ZrB2 (P6/mmm, no. 191), silicon substituting for boron (Si_B) | r²SCAN (remark: not checked against measurements; may not be converged with the cell's size) | solution energy (against bulk Si and bulk B): 2.20 eV
bare Ir(111), band of the C-H stretch of CH3 bonded to N (the higher in wavenumber of 2 such; 2 modes per cell) at the reacting site before the step SiMe3* → SiMe2* + Me* (earlier: SiMe3(NMe2) dissociates at its bond to NMe2), 1.0 nm² cell | r2SCAN+rVV10 (remark: such values missed their lab check in r2SCAN+rVV10) | harmonic wavenumber of the band's lowest mode: 3006 cm-1 | harmonic wavenumber of the band's highest mode: 3012 cm-1